DFT results

HSEsol gives P substituting for C (site 2 of 4) in Ti4Ta3NbC8 (C2/m) (12.5% P) a density of electronic states g(E) within roughly 0.4 eV on either side of the Fermi level of 0.279 states/eV per atom.

optB86b-vdW predicts that an In2Cu2Sb(1 0 0) slab (No. 12) (12.9-Å-thick slab) (remark: doubtful: it includes the strain energy of another functional's geometry) has a surface energy γ of 0.6 J m⁻².